orthorhombic HfZr3P3O (space group No. 71) by r²SCAN -> V/N 17 Å³/atom